Simulation summary

## Sr2H3I in No. 164, Cu(i)^{×}, 24-atom cell
LDA results
calculated maximum gap around the Fermi energy: 1.789 eV
calculated HOMO-LUMO energy gap ΔEHL: 0.000 eV

## Ba2LaSbO6 in R-3, P substituting for O, 1 in 24
B3LYP results
calculated maximum gap around the Fermi energy: 2.029 eV
calculated HOMO-LUMO energy gap ΔEHL: 1.918 eV
net μ_spin per cell: 1 μ_B
highest spin moment of any atom: 0.343 μ_B

## Mg4AlNbO8 in I-4, neutral Mg vacancy, 28-atom cell
HSE06@PBE results
calculated maximum gap around the Fermi energy: 3.178 eV
calculated HOMO-LUMO energy gap ΔEHL: 2.117 eV
net μ_spin per cell: 2 μ_B
highest spin moment of any atom: 0.424 μ_B

## Sn2GeSiO8 in I-4, neutral Si-on-Sn antisite (8-fold site), 24-atom cell
BLYP results
calculated maximum gap around the Fermi energy: 1.215 eV
calculated HOMO-LUMO energy gap ΔEHL: 1.215 eV